Simulation summary

| Crystal | Theory | Remark | Static dielectric constant ε_0 |
|---|---|---|---|
| glassy Zr0.5Ti0.36Bi0.14O1.93 | DFT (r2SCAN) | a learned potential made the glass | 26.1 |
| glassy Si0.75P0.25O2.125 | DFT (r2SCAN) | a learned potential made the glass | 3.99 |
| glassy Zr0.85La0.15OxNy (N/(N+O) = 0.3) | DFT (r2SCAN) | a learned potential made the glass | 25.9 |
| glassy As50Ge11Te39 | DFT (r2SCAN) | a learned potential made the glass | 18.8 |
| amorphous Ta56Nb30Ge14 oxide | DFT (r2SCAN) | a learned potential made the glass | 19.2 |
| glassy Hf0.5Ti0.3Zr0.2O2 | DFT (r2SCAN) | a learned potential made the glass | 21.2 |
| glassy Si0.67La0.19Al0.14OxNy (N/(N+O) = 0.3) | DFT (r2SCAN) | a learned potential made the glass | 9.82 |
| glassy Si0.5B0.27Mg0.23OxNy (N/(N+O) = 0.1) | DFT (r2SCAN) | a learned potential made the glass | 5.68 |
| amorphous Zn57Ge23W20 oxide | DFT (r2SCAN) | a learned potential made the glass | 13.0 |
| glassy Ta0.6Nb0.4O2.5 | DFT (r2SCAN) | a learned potential made the glass | 20.2 |
| glassy Si0.57B0.31Al0.12OxNy (N/(N+O) = 0.57) | DFT (r2SCAN) | a learned potential made the glass | 6.24 |
| glassy Zn0.53Sn0.47O1.47 | DFT (r2SCAN) | a learned potential made the glass | 14.1 |